DFT results

When Mo₃GeB₄ (P-6m2, no. 187) is calculated with DFT (r2SCAN), the magnetization M is 0.00 μ_B/atom. We ran DFT (r2SCAN) on La₄RhH₁₂ (Im-3m, no. 229) and found that its magnetization M is 0.00 μ_B/atom. When Ta₃Re₂B₂ (Cmmm, no. 65) is calculated with DFT (r2SCAN), the magnetization M is 0.00 μ_B/atom. We ran DFT-LDA on Lu₂RhIr (Fm-3m, no. 225) and found that its magnetization M is 0.00 μ_B/atom.